DFT results

Within DFT-HSE06, MgY₂Au (space group P4/mmm, No. 123) is found to have a Debye temperature (elastic) of 255.7 K.
Within DFT-PBEsol, Ba₂HfTiRh₂Sb₄ (space group C222, No. 21) is found to have a Debye temperature (elastic) of 131.8 K.
Zr6C5 (space group C2/m) was studied in DFT-PBEsol, where its Debye temperature (elastic) equals 648.6 K.
Within DFT-PBEsol, CdBe₄S₂Se₃ (space group Imm2, No. 44) is found to have a Debye temperature (elastic) of 400.6 K.
Sc₂Ti₄C₃ (space group C2/m, No. 12) was studied in DFT-PBEsol, where its Debye temperature (elastic) equals 566.9 K.
HfTiZnIn (space group P4mm) was studied in DFT-PBEsol, where its Debye temperature (elastic) equals 299.1 K.
Within BEEF-vdW, VMo (space group Pm3̄m, No. 221) is found to have a Debye temperature (elastic) of 399.8 K.
Within HISS, Na₂BaSrP₂ (space group P4̄m2, No. 115) is found to have a Debye temperature (elastic) of 244.2 K.
Sc₂InAlN₄ (space group R3̄m, No. 166) was studied in DFT-PBEsol, where its Debye temperature (elastic) equals 708.3 K.
Zn₄SSeTe₂ (space group P3m1, No. 156) was studied in DFT-PBEsol, where its Debye temperature (elastic) equals 252.3 K.
MgHgZn₂Se₄ (space group P3m1, No. 156) was studied in BEEF-vdW, where its Debye temperature (elastic) equals 206.5 K.
Within DFT-HSE06, TiRh5 (space group Cmmm) is found to have a Debye temperature (elastic) of 498.5 K.
Within DFT-PBEsol, Rb₃ScCl₆ (space group R3̄, No. 148) is found to have a Debye temperature (elastic) of 141.4 K.
Within DFT-PBEsol, Sc₂Ga₃N₅ (space group Imm2, No. 44) is found to have a Debye temperature (elastic) of 520.5 K.
Li3Au3HF5 (space group Cm) was studied in DFT-PBEsol, where its Debye temperature (elastic) equals 228.7 K.
Mo₄Pt₃Rh (space group Cmm2, No. 35) was studied in DFT-PBEsol, where its Debye temperature (elastic) equals 451.1 K.
ZrPd₅ (space group Cmmm, No. 65) was studied in DFT-PBEsol, where its Debye temperature (elastic) equals 350.3 K.
Within PET-OMat-S (machine-learned potential), Hf₃Al₄B₂ (space group R32, No. 155) is found to have a Debye temperature (elastic) of 402.8 K.
CaZrNb₂B₈ (space group Immm, No. 71) was studied in DFT-PBEsol, where its Debye temperature (elastic) equals 968.1 K.
Mg₂HgZn₂Se₅ (space group R3m, No. 160) was studied in DFT-PBEsol, where its Debye temperature (elastic) equals 214.3 K.
MnCd₃Se₄ (space group P4̄2m, No. 111) was studied in MACE-MPA-0 (machine-learned potential), where its Debye temperature (elastic) equals 174.4 K.
Ta₂Pd₅RuSi₄ (space group I4/mmm, No. 139) was studied in PET-MAD-S 1.6 (machine-learned potential), where its Debye temperature (elastic) equals 234.0 K.
Hf₂ZrIn (space group P4/mmm, No. 123) was studied in DFT-PBEsol, where its Debye temperature (elastic) equals 251.4 K.
NbNi3Al4 (space group Pm) was studied in DFT-PBEsol, where its Debye temperature (elastic) equals 428.0 K.
Within DFT-HSE06, SnPAsO₆ (space group P312, No. 149) is found to have a Debye temperature (elastic) of 532.0 K.
HfTiNbSn (space group P4mm) was studied in DFT-HSE06, where its Debye temperature (elastic) equals 310.3 K.
Within DFT-PBEsol, HfSnO₄ (space group P2/c, No. 13) is found to have a Debye temperature (elastic) of 358.8 K.
strontium thioaluminate (space group I422, No. 97) was studied in HISS, where its Debye temperature (elastic) equals 350.1 K.
BaBeSbH (space group P3m1) was studied in DFT-PBEsol, where its Debye temperature (elastic) equals 322.1 K.
CuGa3P2Se2 (space group P-4m2) was studied in WC, where its Debye temperature (elastic) equals 332.6 K.
Ta₂Nb (space group I4/mmm, No. 139) was studied in DFT-r2SCAN, where its Debye temperature (elastic) equals 256.1 K.
Within SevenNet-l3i5 (machine-learned potential), In₄GaAs₅ (space group Imm2, No. 44) is found to have a Debye temperature (elastic) of 228.2 K.